Simulation summary

K₂ZnSiSe₄ (Fddd) by HSE → calculated least direct gap 3.60 eV, calculated band gap with spin-orbit coupling 3.58 eV
HfFeC (P6̄2m) by r²SCAN → states at the Fermi level per eV per atom of its element (Hf 5d) 0.23, states at the Fermi level per eV per atom of its element (Fe 3d) 0.50, states at the Fermi level per eV per atom of its element (C 2p) 0.13
Ti₂Mo₄Al₃C₃ (C2/c) by r²SCAN → electrons per atom (filled shells, C 2p) 3.1, band centre from the Fermi level (filled shells, C 2p) -5.09 eV
HgP (R3̄m) by r²SCAN+rVV10 → energy of formation 0.03 eV/atom
Ca₈AgAl₂ (Immm) by r²SCAN → electrons per atom (filled shells, Ag 4d) 9.9, band centre from the Fermi level (filled shells, Ag 4d) -4.57 eV, electrons per atom (filled shells, Al 3p) 3.8, band centre from the Fermi level (filled shells, Al 3p) -1.11 eV
Cs₂Cu₂ZrS₄ (C222) by HSE → calculated band gap 3.02 eV
PtTi₄S₈ (C2/m) by r²SCAN → interband ε2 (3 eV) 9.0, interband ε2 (5 eV) 9.0
Ca₄IrGa (C2/c) by r²SCAN → wavelength (dip in reflectance) 410 nm, reflectance (dip in reflectance) 40 %
CsBeBr₃ (C2/m) by r²SCAN+rVV10 → mean Bader charge (Cs) 0.86 e, mean Bader charge (Be) 1.69 e, mean Bader charge (Br) -0.85 e
Ba₃Tc₂O₇ (I4/mmm) by r²SCAN → field gradient Vzz (Tc) -3.12 ×10²¹ V/m², field gradient's asymmetry (Tc) 0.00, quadrupole coupling size (Tc) 9.73 MHz, highest NQR line (Tc) 1.62 MHz
K2Al2O(OH)6 (Aea2) by r²SCAN → quadrupole coupling size (Al) 4.07 MHz, highest NQR line (Al) 1.17 MHz
Ca₂Rh₅ZnP₂ (P4/mbm) by r²SCAN (remark: metallic, and in good metals electrons carry most of the heat) → bulk over shear modulus 2.30, longitudinal sound speed 5.33 km/s, transverse sound speed 2.80 km/s, mean sound speed 3.13 km/s, Debye temperature 373 K, minimum lattice thermal conductivity 0.97 W/(m K)
Mg₂RhAg (P4/mmm) by r²SCAN → bulk modulus 98 GPa
Hf₈Si (I4/mmm) by r²SCAN → reflectance (450 nm) 48 %, reflectance (550 nm) 55 %, reflectance (633 nm) 59 %, reflectance (650 nm) 60 %
Nb₃Zn (Pm3̄n) by r²SCAN → bulk modulus 167 GPa
La₂NiSi₃ (Fmmm) by r²SCAN → electrons per atom (filled shells, La 5d) 2.2, band centre from the Fermi level (filled shells, La 5d) -2.32 eV, electrons per atom (filled shells, La 4f) 0.2, band centre from the Fermi level (filled shells, La 4f) -1.78 eV, electrons per atom (filled shells, Ni 3d) 8.9, band centre from the Fermi level (filled shells, Ni 3d) -1.89 eV
C₁₆H₁₄INO (P2₁) by r²SCAN+rVV10 → mean Bader basin volume (C) 10.8 Å³, mean Bader basin volume (H) 6.5 Å³, mean Bader basin volume (O) 15.8 Å³, mean Bader basin volume (N) 14.3 Å³, mean Bader basin volume (I) 47.8 Å³
YNbCo4B4 (P4/mmm) by r²SCAN → resistivity times mean free path along worst axis 12.4 ×10⁻¹⁶ Ω m²
Cm₄TiO₄Se₄ (C2/m) by r²SCAN → electrons per atom (filled shells, O 2p) 4.8, band centre from the valence band top (filled shells, O 2p) -3.94 eV, electrons per atom (filled shells, Se 4p) 4.6, band centre from the valence band top (filled shells, Se 4p) -1.87 eV
rubidium hexafluorobismuthate (RbBiF₆) (P4₂/mcm) by r²SCAN → distance to the next valence band 0.00 eV
Fr₂Te₂Se₃ (C2/m) by r²SCAN+rVV10 → plasmonic quality −ε1/ε2 at 633 nm 0.24, sunlight absorbed by an opaque piece 56 %, daylight through a 10 nm film 50 %, width of hyperbolic range 0.93 eV, mean interband ε2 from 800 to 2500 nm 19
Al₈C₃N₄ (R3̄m) by r²SCAN → mean Bader basin volume (Al) 4.1 Å³, mean Bader basin volume (C) 19.7 Å³, mean Bader basin volume (N) 18.3 Å³
BaCa₂F₆ (C2/m) by r²SCAN → bulk over shear modulus 2.86, longitudinal sound speed 4.32 km/s, transverse sound speed 2.11 km/s, mean sound speed 2.37 km/s, Debye temperature 263 K, minimum lattice thermal conductivity 0.66 W/(m K)
AgZnGaSe₃ (Cm) by r²SCAN+rVV10 → bulk modulus 63 GPa